Within r²SCAN, a Zn atom (bonded to 4 O; 3.34 Å from the defect) at an O vacancy holding one H (charge +1; as H on metal; the missing O was bonded to 2 Ga and 1 Zn; nearest metals Ga at 1.7 Å, Zn at 1.8 Å, Ga at 2.8 Å, Zn at 3.4 Å and Ga at 3.7 Å) in underdense amorphous InGaZnO₄ of density 5.24 g/cm³ (remark: such values missed their lab check; a learned potential made the glass; the structure isn't a minimum in HSE06; includes a lasting rearrangement of the glass) is found to have a C_Q(⁶⁷Zn) of 29.8 MHz and an EFG asymmetry parameter η of 0.59.

Within LAK on r2SCAN geometries, a Zn atom (bonded to 4 O; 3.42 Å from the defect) at interstitial H (charge -1; as a hydroxyl; nearest metals Zn at 2.4 Å, Ga at 2.4 Å, Zn at 2.6 Å, Ga at 2.9 Å and Zn at 3.2 Å) in a-InGaZnO (In:Ga:Zn = 1:3:6) (remark: such values missed their lab check; a learned potential made the glass; it may ionize in a larger cell; metals trap two of the electrons, and in HSE06 such forms are almost never as stable as charge +1; the sign means little, as η is near 1) is found to have a C_Q(⁶⁷Zn) of -19.5 MHz.

A Zn atom (neighbours O at 1.91, 1.97, 2.07 and 2.08 Å; nearest metal Zn at 2.89 Å; 2.45 Å from the defect) at interstitial H (charge +1; as a hydroxyl; nearest metals Zn at 2.5 Å, Zn at 2.6 Å, Zn at 2.6 Å, Zn at 2.7 Å and Zn at 2.7 Å) in amorphous indium zinc oxide with an atomic In:Zn ratio of 1:1 was studied in LAK on r2SCAN geometries (remark: such values missed their lab check; a learned potential made the glass; the structure isn't a minimum in HSE06; includes a lasting rearrangement of the glass), where its C_Q(⁶⁷Zn) equals 20.5 MHz and its EFG asymmetry parameter η equals 0.47.

Within LAK on r2SCAN geometries, a Zn atom (bonded to 4 O at 1.96 to 2.10 Å) in a-InGaZnO (In:Ga:Zn = 4:1:1) (defect-free, melt-quenched sample 2) (remark: such values missed their lab check; a learned potential made the glass) is found to have a C_Q(⁶⁷Zn) of 48.0 MHz.

A Zn atom (bonded to 4 O at 1.93 to 2.05 Å) in a-InGaZnO (In:Ga:Zn = 2:1:3) (defect-free, melt-quenched sample 2) was studied in r²SCAN (remark: such values missed their lab check; a learned potential made the glass), where its C_Q(⁶⁷Zn) equals 9.4 MHz and its EFG asymmetry parameter η equals 0.76.

Within LAK on r2SCAN geometries, a Zn atom (bonded to 4 O; 2.50 Å from the defect) at interstitial H (charge -1; as a hydroxyl; nearest metals Zn at 2.5 Å, Ga at 2.5 Å, Zn at 2.5 Å, In at 2.6 Å and In at 2.8 Å) in a-InGaZnO (In:Ga:Zn = 3:1:1) (remark: such values missed their lab check; a learned potential made the glass; it may ionize in a larger cell; metals trap two of the electrons, and in HSE06 such forms are almost never as stable as charge +1; includes a lasting rearrangement of the glass) is found to have a C_Q(⁶⁷Zn) of -27.4 MHz.

A Zn atom (bonded to 4 O at 1.92 to 1.97 Å) in amorphous In-Ga-Zn oxide (In:Ga:Zn = 1:1:4) (defect-free, quenched sample 1) was studied in LAK on r2SCAN geometries (remark: such values missed their lab check; a learned potential made the glass), where its C_Q(⁶⁷Zn) equals 15.5 MHz.

A Zn atom (bonded to 4 O; 2.99 Å from the defect) at interstitial H (charge +1; as a hydroxyl; nearest metals Zn at 2.3 Å, Ga at 2.4 Å, Ga at 2.8 Å, Zn at 3.0 Å and Zn at 3.1 Å) in amorphous gallium zinc oxide with an atomic Ga:Zn ratio of 1:2 was studied in HSE06 on r2SCAN geometries (remark: such values missed their lab check; a learned potential made the glass; includes a lasting rearrangement of the glass; the sign means little, as η is near 1), where its C_Q(⁶⁷Zn) equals -28.8 MHz.

A Zn atom (bonded to 5 O; 3.70 Å from the defect) at an O vacancy (charge +2; the missing O was bonded to 1 In, 1 Ga and 2 Zn; nearest metals In at 2.2 Å, Zn at 2.6 Å, Zn at 2.8 Å, Ga at 2.9 Å and Zn at 3.0 Å) in amorphous In-Ga-Zn oxide (In:Ga:Zn = 5:1:6) was studied in r²SCAN (remark: such values missed their lab check; a learned potential made the glass; the structure isn't a minimum in HSE06), where its C_Q(⁶⁷Zn) equals 13.7 MHz and its EFG asymmetry parameter η equals 0.65.

A Zn atom (bonded to 4 O; 3.64 Å from the defect) at an O vacancy holding one H (charge +1; as H on metal; the missing O was bonded to 3 In and 1 Zn; nearest metals Zn at 1.9 Å, In at 2.2 Å, In at 2.3 Å, In at 2.7 Å and Zn at 3.6 Å) in a-InGaZnO (In:Ga:Zn = 1:1:2) was studied in HSE06 on r2SCAN geometries (remark: such values missed their lab check; a learned potential made the glass; includes a lasting rearrangement of the glass), where its C_Q(⁶⁷Zn) equals 39.6 MHz.

A Zn atom (bonded to 4 O; 3.96 Å from the defect) at an O vacancy holding one H (charge +1; as H on metal; the missing O was bonded to 1 Ga and 3 Zn; nearest metals Zn at 1.7 Å, Zn at 1.8 Å, Zn at 2.6 Å, Ga at 3.2 Å and Ga at 3.2 Å) in amorphous gallium zinc oxide with an atomic Ga:Zn ratio of 1:1 was studied in r²SCAN (remark: such values missed their lab check; a learned potential made the glass; includes a lasting rearrangement of the glass), where its C_Q(⁶⁷Zn) equals 17.7 MHz and its EFG asymmetry parameter η equals 0.83.

A Zn atom (bonded to 4 O at 1.98 to 2.14 Å) in a-InGaZnO (In:Ga:Zn = 3:1:2) (defect-free, melt-quenched sample 3) was studied in r2SCAN with semicore states (remark: such values missed their lab check; a learned potential made the glass), where its C_Q(⁶⁷Zn) equals 33.3 MHz.